Calculated properties

reaction Al(N(CH3)2)(CH3)2* → Al(N(CH3)2)(CH3)* + CH3* on Al/Sc-terminated Al3Sc(111) by harmonic transition-state theory on RPBE//rev-vdW-DF2 → log10 of the forward rate constant in s⁻¹ (200 °C) 7.2, log10 of the forward rate constant in s⁻¹ (300 °C) 8.2, log10 of the forward rate constant in s⁻¹ (400 °C) 8.9, log10 of the backward rate constant in s⁻¹ (300 °C, per site at unit coverages) 5.9, log10 of the reaction probability per collision from the gas (300 °C) -8.2
amorphous In-Zn-O with In:Zn = 1:2, O atom (bonded to 1 In and 3 Zn; 2.88 Å from the defect) at interstitial H (charge -1; as H on metal; nearest metals Zn at 1.6 Å, In at 2.3 Å, In at 2.5 Å, Zn at 2.8 Å and In at 3.1 Å) by HSE06 on r2SCAN geometries (remark: such values missed their lab check; a learned potential made the glass; the structure isn't a minimum in HSE06; usually not the lowest form at this charge; includes a lasting rearrangement of the glass) → quadrupole coupling C_Q of ¹⁷O 2.57 MHz
[TiO(C2H4NO2)(OH)3(H2O)]²⁻ anion in water, distorted octahedral, singlet, ligand bound by 1 amine N; ligand, in any protonation state: glycinate by ωB97M-V/SMD//B3LYP-D4 with no outer waters → HOMO energy -9.709 eV, LUMO energy (may be a diffuse state) 0.899 eV, continuum solvation energy -867.1 kJ/mol, dipole moment (about the center of mass) 4.55 D
amorphous SiO2 with 4.1 OH groups/nm², C atom (in C7H11HfN; bonded to 3 H and N; one of 2 alike) of the adsorbed product of the step O-H* + O-Hf(C5H5)(NMe2)2* → (O)2Hf(C5H5)(NMe2)* + HNMe2 (earlier: HfCp(NMe2)3 binds at O-H and loses NMe2 as HNMe2), adsorbed at a surface density of 0.69 × 10¹⁴ per cm² by r2SCAN on r2SCAN+rVV10 geometries (remark: one small patch, and a learned potential made the glass; the surface is metastable, as it has a lower form; the product may have lower forms) → Bader charge of C (ground state) 0.31 e, Bader charge of C (with the core hole, counting its charge) -0.78 e, adsorbate's gain of Bader electrons with the core hole (which overstates the charge transfer) 0.12, range of the initial-state C 1s shifts over the like atoms (highest less lowest) 0.24 eV
dissociative (e,2e) reaction of gas-phase SnFI3 leading to neutral SnFI2 and the I⁺ ion by r2SCAN-D4//ωB97X-D3(BJ) (remark: not checked against measurements) → thermochemical threshold energy at 0 K 12.62 eV
CrB-type YSi (Cmcm), r2SCAN structure, axes c < a < b by r2SCAN + SOC + Boltzmann transport with a constant mean free path (remark: not checked against measurements) → transverse orbital magnetoresistance Δρ/ρ (averaged over three axes, with field times mean free path at 100 T nm) 0.78 %, transverse orbital magnetoresistance Δρ/ρ (averaged over three axes, with field times mean free path at 1000 T nm) 29 %, longitudinal orbital magnetoresistance Δρ/ρ (averaged over three axes, with field times mean free path at 100 T nm) 0.36 %, longitudinal orbital magnetoresistance Δρ/ρ (averaged over three axes, with field times mean free path at 1000 T nm) 17 %
beta-Si3N4 (P63/m), B on Si's site next to C on Si's site, charge 0, spin 1/2, about C1 symmetry, nucleus: B with 4 N at 1.56 to 1.80 Å, part of the defect, 4.08 Å from the atom with the most spin by PBEsol on HSE06 geometries → isotropic ¹¹B hyperfine coupling a -0.13 MHz, axial ¹¹B hyperfine coupling b (A∥ = a + 2b) 0.26 MHz, quadrupole coupling eQVzz/h of ¹¹B 1.47 MHz, net spin on the atom (in its Voronoi cell) 0.000 electrons
an isolated pair of neutral Ca and Ba atoms, lowest electronic state found, relative to the separate atoms by scalar-relativistic CCSD(T) (remark: not checked against measurements) → interaction energy (1.6 Å apart) 26.31 eV, interaction energy (1.8 Å apart) 14.48 eV, interaction energy (2 Å apart) 8.206 eV, interaction energy (2.2 Å apart) 4.949 eV
bare TiN(100), tricarbonyl(trimethylenemethane)ruthenium adsorbed on a full inhibitor layer of HCOOH (bound by HCOOH → CHO2* + ½ H2; 5.6 per nm²), less one molecule per cell,, 1.78 nm² cell, gas at 10 Pa by transition-state theory on rev-vdW-DF2//r2SCAN+rVV10 (remark: not checked against measurements; with estimated vibrations) → log10 of the equilibrium fractional coverage by the intact molecule, ignoring reactions (250 °C) -7.0
amorphous InGaZnO4, O atom (neighbours Ga at 1.84 Å (which has 4 O), Zn at 1.89 Å (4 O), Zn at 1.89 Å (4 O); 2.3 Å from the defect) at an O vacancy holding one H (charge -1; as H on metal; the missing O was bonded to 1 In, 1 Ga and 2 Zn; nearest metals Ga at 1.7 Å, Zn at 2.0 Å, Zn at 2.4 Å, In at 3.1 Å and Ga at 3.2 Å) by r2SCAN meta-GGA (remark: not checked against measurements; a learned potential made the glass; it may ionize in a larger cell; metals trap two of the electrons, and in HSE06 such forms are almost never as stable as charge +1; without the cell's charged background, about 0.2 eV higher per unit of positive charge; with the core hole its sign may differ) → initial-state O 1s binding-energy shift (relative to its element's mean in the defect-free film) -1.05 eV, initial-state O 1s binding-energy shift (relative to the same atom without the defect) -0.88 eV
intermediate in the aqueous oxidation of the Si-Si bond of Si(SiH3)2(OH)-SiH3 (a cluster model of silicon) by H2O2, 6 further explicit waters, etchant at 1 mol/L, multistep oxidation; at this point: adduct by ωB97M-V/SMD//B3LYP-D4 → Si-Si Wiberg bond order (bond to the leaving group) 0.94, intrinsic atomic orbital charge on the central Si 0.58 e, intrinsic atomic orbital charge on the leaving Si 0.34 e
Cu (Fm-3m), free-standing (110) slab, 1.77 nm thick,, d = 14 ML, current parallel to [1-10], T = 300 K by r2SCAN meta-GGA (remark: not checked against measurements) → ballistic conductance per width 27.0 G₀/nm, ballistic conductance per cross-sectional area 1.18 ×10¹⁵ S/m², ratio to the bulk's ballistic conductance per area 1.01, ratio to the bulk's conductivity (at the same constant relaxation time) 0.950